Formula & System & Functional & Remark & Energy barrier for hopping into an adjacent Ti vacancy [eV] \\
\hline
Y_Ti in a-Ti$_{38}$B$_{25}$N$_{37}$ & unweighted average over sites & PBEsol on r2SCAN geometries & not checked against measurements; a learned potential made the glass; sites were chosen for an easy hop of the host's atom & 0.30 \\
K at an Ti site in a-TiN & mean value over the sites sampled & PBEsol on r2SCAN geometries & not checked against measurements; a learned potential made the glass; some hops end in hardly any well; sites were chosen for an easy hop of the host's atom & 0.63 \\